formula  symmetry  system  theory  remark  result
bixbyite indium(III) oxide  No. 206  Ga-Mo pair (Ga_In–Mo_In), most stable geometry for each charge state  r²SCAN  the supercell may bias an open shell's anisotropy; not checked against measurements  lowest diagonal component of the elastic dipole tensor in its principal axes, for charge state +1 and a Fermi level at the valence band edge (positive if it swells the crystal) -14.0 eV; middle eigenvalue of the elastic dipole tensor, charge state +1, EF at the valence band maximum (positive for lattice expansion) -12.0 eV; P1 in the +1 charge state for EF = Ev (elastic dipole principal values ordered P1 ≥ P2 ≥ P3, positive for dilatation of the crystal) -11.5 eV
Al(CH₃)₂ adsorbed on Al-terminated RuAl(100) carrying 3.1 preadsorbed C5H5 per nm²  -  supercell area of 1.61 nm²  optB88-vdW//rev-vdW-DF2  the same calculation in rev-vdW-DF2 missed its lab check on clean surfaces; an adsorbed state may be short-lived; the clean surface's cell may differ in width; it binds differently on the clean surface  E_ads − E_ads(clean surface), positive if weaker 0.10 eV
V2N  P-31m  Ca migration by the vacancy mechanism, on V's site, paired with a vacancy of V  optB86b-vdW on r2SCAN geometries  the same calculation in r2SCAN missed its lab check  Q at fixed vacancy concentration 2.11 eV
diffusion of the pair of substitutional Al and a vacancy on Ti sites along the Σ5 (001) twist grain boundary in rock-salt TiN  -  -  GGA-PBEsol  not checked against measurements  ΔEm ([310]) 2.04 eV; ΔEm ([1̄30]) 2.04 eV; excess migration barrier over bulk for the easiest direction -1.90 eV; migration barrier in the easiest direction minus the bulk's, plus the segregation energy -3.12 eV
the reaction Mo((CH3)3CN)2(N(CH3)2)* → Mo((CH3)3CN)(N(CH3)2)* + (CH3)3CN* on Si-terminated Mo5Si3(110)  -  -  rev-vdW-DF2  -  Mo–N distance in the transition state, breaking bond 2.74 Å; TS imaginary mode frequency with a frozen slab (absolute value) 107 cm⁻¹; total net Bader charge of the adsorbed species in the TS geometry -1.69 e; zero-point energy correction to the forward activation energy -0.05 eV
rutile germania  -  oxygen divacancy (V_O–V_O), charge +1, spin 1/2, about C2h symmetry, nucleus: O with 3 Ge at 1.86 to 1.97 Å, 1.97 Å from the atom with the most spin, mean of 4 alike  HSE  -  PAW-sphere p spin population of the atom 0.034 electrons
monoclinic hafnia  -  Lu-Li pair (Lu_Hf–Liᵢ), charge 0, atom: Lu with 7 O at 2.20 to 2.31 Å and 1 Li at 2.59 Å, part of the defect  r2SCAN ΔSCF  such values missed their lab check, which had only other elements  Lu 4d core-level shift with respect to Lu_Hf in the -1 charge state 0.32 eV; initial-state component of the Lu 4d XPS chemical shift, referenced to lutetium substituting for hafnium in the -1 charge state 0.37 eV; final-state screening term in ΔEB(Lu 4d) relative to Lu_Hf(q = -1) -0.05 eV
single tantalum adatom on iridium (111) subjected to 1.5% in-plane biaxial compression  -  -  transition-state theory on r2SCAN+rVV10  not checked against measurements  per-path rate constant for hopping in the lowest-barrier direction at 25 °C 1500 s⁻¹; per-path rate constant for hopping in the lowest-barrier direction at 100 °C 110000 s⁻¹; per-path rate constant for hopping in the lowest-barrier direction at 250 °C 1.4e+07 s⁻¹; per-path rate constant for hopping in the lowest-barrier direction at 400 °C 2.1e+08 s⁻¹